Within WC, ScLuIn2O6 in P-3m1 (remark: doubtful: it includes the strain energy of another functional's geometry) is found to have a ΔE$_{f}$ of -2.57 eV atom⁻¹.
Within MACE-MPA-0 (machine-learned potential), Zr2PtNiSn2 in R3m is found to have a compression modulus of 134 GPa.
Within rev-vdW-DF2, orthorhombic ordered HgS$_{0.5}$Se$_{0.5}$ in #38 is found to have a ΔE$_{f}$ of 0.01 eV atom⁻¹.
rock-salt AgBr in Fm-3m was studied in revPBE+D3(BJ), where its harmonic average of the effective mass of holes over crystal directions equals 0.537 mₑ. When it is measured, the hole mass is 1.1 m_e (polaron mass, cyclotron resonance).